Q: What does r2SCAN give for Ni3Pd13 in Amm2?
A: The formation energy is 0.00 eV atom⁻¹.

Q: What does r2SCAN+U give for MnO$_6$RhTa in #102?
A: The formation energy is -2.14 eV atom⁻¹.

Q: What does r2SCAN give for AgInPdSc in #216?
A: The formation energy is -0.59 eV atom⁻¹.

Q: What does r2SCAN+rVV10 give for C$_7$H$_{12}$N$_4$O$_5$ in #4?
A: The formation energy is -0.35 eV atom⁻¹.

Q: What does r2SCAN+rVV10 give for CuScSe$_2$SrTe in #63?
A: The formation energy is -1.54 eV atom⁻¹.

Task: estimate the r2SCAN result for Fe$_2$La$_4$Sn$_5$ in #2.
Answer: formation energy -0.61 eV atom⁻¹

Q: What does r2SCAN give for Cr$_2$Mo$_3$V$_4$ in #12?
A: The formation energy is -0.02 eV atom⁻¹.

Task: estimate the r2SCAN result for RhTaTi in #12.
Answer: formation energy -0.50 eV atom⁻¹

Task: estimate the r2SCAN result for NPt$_2$Sr$_6$ in #14.
Answer: formation energy -0.67 eV atom⁻¹

Q: What does r2SCAN give for CuCrSe4 in P21/c?
A: The formation energy is -0.39 eV atom⁻¹.

Task: estimate the r2SCAN result for ClF$_2$In in #136.
Answer: formation energy -2.33 eV atom⁻¹

Q: What does r2SCAN give for BiIn$_7$ in #139?
A: The formation energy is 0.03 eV atom⁻¹.